Calculated properties

compound; case; theory; remark; ΔBE(Ga 2p) relative to the Ga mean in the defect-free film [eV]
amorphous In-Ga-Zn-O (In:Ga:Zn = 3:2:1); "Ga atom (neighbours O at 1.81, 1.85 and 1.89 Å; H at 1.61 Å; nearest metal Ga at 3.19 Å; 1.61 Å from the defect) at an O vacancy holding two H (charge +2; as one H on metal and a hydroxyl; the missing O was bonded to 2 In, 1 Ga and 1 Zn; nearest metals Ga at 1.9 Å, Zn at 2.4 Å, In at 2.7 Å, In at 3.0 Å and In at 3.7 Å)"; HSE06 ΔSCF on r2SCAN geometries; "not checked against measurements; a learned potential made the glass; without the cell's charged background, about 0.2 eV higher per unit of positive charge"; 0.26